[r²SCAN+U] LiNi2O4 (R-3m, #166): ΔH_f = -1.2 eV/atom
[DFT-r2SCAN] FeTiTe2 (P-3m1, #164): magnetic moment per atom = 0.0 μB per atom